Calculated properties

Cu3 O12 Tc4 (Im-3), no spin by DFT (r2SCAN) => bulk modulus B 254 GPa
F2 Sr1 Zn2 (P-3m1) by DFT (r2SCAN) => net magnetization 0.0 μB per atom
Co1 Ga2 Zn1 (P4_2nm) by DFT-PBE => density ρ 6.88 g cm⁻³, decomposition energy ΔE_d (compound minus competing phases) 26 meV per atom, E_coh per atom 3.05 eV atom⁻¹, density of states at the Fermi level 0.11 per eV per atom
Ag1 Cu1 F4 Li1 (I-4) by DFT (r2SCAN) => site magnetic moment (max.) 0.72 μ_B, J_s 0.00 T, ferromagnetic stabilization energy relative to the lowest competing magnetic order -5 meV per magnetic atom
ordered TiNI0.5Cl0.5 (Pmm2) by DFT (r2SCAN) => density ρ 4.08 g cm⁻³, decomposition energy ΔE_d (compound minus competing phases) 14 meV per atom, density of states at the Fermi level 0.024 per eV per atom
Cs2 S5 Si2 (R3) by hybrid DFT (HSE06) => calculated minimum vertical gap between the valence and conduction bands 4.44 eV
Cu1 S2 (Pnnm) by DFT-PBE => density ρ 4.23 g cm⁻³, E_coh per atom 3.32 eV atom⁻¹, density of states at the Fermi level 0.44 per eV per atom; vs experimental value: Cu1 S2 (pyrite type, Pa-3): density 4.24 g/cm³
Al1 La1 Mg1 (Imma), (100)-oriented surface by DFT (r2SCAN) => electron work function 3.8 eV
Al2 O7 Sr1 Y2 (I4/mmm) by DFT (r2SCAN) => density ρ 5.39 g cm⁻³, decomposition energy ΔE_d (compound minus competing phases) 1 meV per atom, E_coh per atom 6.64 eV atom⁻¹
V4C2N (C2), compare: mixture by RPBE against the same mixture => ΔE_RPBE vs. competing-phase mixture 26 meV per atom
Cs4CaCr3I12 (Im-3), transition: Curie by r2SCAN fit to orders, Monte Carlo => Curie temperature from exchange parameters fitted to energies of magnetic configurations 350 K
Cu1 Fe2 Na1 S4 (Cm) by DFT (r2SCAN) => density ρ 3.09 g cm⁻³, E_coh per atom 3.95 eV atom⁻¹